Simulation summary

GGA-PBEsol gives monoclinic Na₂In₂SiS₆ (Cc, no. 9) an E_form of -0.85 eV atom⁻¹.